HfAl8C7 [R-3m], neutral Al vacancy, Al-rich by r²SCAN => E_form 4.43 eV